Computed values

La2Pd4ZnAl3 (space group C222) | r2SCAN meta-GGA | density of states within about 0.4 eV of the Fermi level 0.637 states/eV per atom